Calculated properties

According to HSE06 on r²SCAN geometries, an O atom (bonded to 4 In at 2.03 to 2.32 Å) in amorphous In-Zn-O with In:Zn = 1:1 (quenched structure 6, no defects) (remark: such values missed their lab check; a learned potential made the glass) has a ¹⁷O quadrupole coupling C_Q (eQV_zz/h) of -4.74 MHz.
According to r²SCAN+rVV10//rev-vdW-DF2, the dissociation HCOOH* → CHOH* + O* on the Mo(110) surface precovered with 1.1 toluene molecules per nm² (1.75 nm² surface supercell) (remark: the same calculation in rev-vdW-DF2 missed its lab check on clean surfaces' barriers; any barrier to entering the layer is left out) has a transition-state level on the energy profile, with the gas-phase reactant as zero of -1.43 eV.
According to BEEF-vdW on rev-vdW-DF2 geometries, an ordered monolayer of the sulfonic acid C4H10O3S (R-SO3H → RSO3* + H*, R = butyl, H* on a surface anion) on rutile SnO2, clean (110) surface (3.11 molecules/nm², 2 per cell) (remark: this kind of calculation missed its lab check; sensitive to the slab's thickness; such changes were mostly too negative) has a ΔΦ (vacuum level shift, no band bending) of -1.40 eV.
According to PBEsol on r²SCAN geometries, Ge interstitial in a-SiBCN with 8% H (E_F − E_VBM = E_g/2) (remark: not checked against measurements; the glass is a bond-switching model; no lower charge was tried; the guest binds to a flaw of the glass in some cells; this method may prefer other sites) has a most stable charge state of 0.00 e.